SrHfO<sub>3</sub> (strontium hafnate) (space group Pm-3m) (constrained to the SrTiO<sub>3</sub> lattice) was studied in GGA-PBEsol (remark: without LO-TO splitting), where its ω<sub>max</sub>(Γ) equals 822 cm^-1.
YLaSi<sub>2</sub>O<sub>7</sub> (space group C2) was studied in MACE-MPA-0 (machine-learned potential), where its incompressibility equals 121 GPa.
Within rev-vdW-DF2, CdSnSe<sub>2</sub> (space group P4mm) is found to have a ΔH<sub>f</sub> of -0.25 eV atom⁻¹.
TlSnF<sub>3</sub> (space group Pm-3m) (under an applied pressure of 4.5 GPa) was studied in SevenNet-l3i5 (machine-learned potential), where its volume equals 19.2 Å³ per atom.
ordered SnS<sub>1.25</sub>Se<sub>0.75</sub> (space group Pm) (54% unlike-species pairs, Pm ordering) was studied in PBE+D3(BJ), where its ΔH<sub>f</sub> equals -0.46 eV atom⁻¹.
GeSn<sub>2</sub>N<sub>4</sub> (space group P2<sub>1</sub>/m) was studied in GGA-PBE (remark: doubtful: it includes the strain energy of another functional's geometry), where its ΔH<sub>f</sub> equals 0.35 eV atom⁻¹.
A two-dimensional crystal of TaS<sub>2</sub> (tantalum(IV) sulfide) (in-plane ε<sub>xx</sub> = ε<sub>yy</sub> = +1%) was studied in GGA-PBE, where its density of states N(E) averaged over approximately E<sub>F</sub> ± 0.2 eV equals 0.791 states/eV per atom, its energy difference ΔE with respect to the unstrained lattice equals 3.320 meV per atom and its avg. in-plane σ<sub>2D</sub> (tension > 0) equals 1.524 N/m.
Within GGA-PBE, SrAg2As2 (space group P4/nmm) (remark: doubtful: it includes the strain energy of another functional's geometry) is found to have a ΔH<sub>f</sub> of -0.42 eV atom⁻¹.